DFT results

We ran DFT-r2SCAN on Na2Mg2O3 in P21/c and found that its distance to the next valence band is 0.00 eV.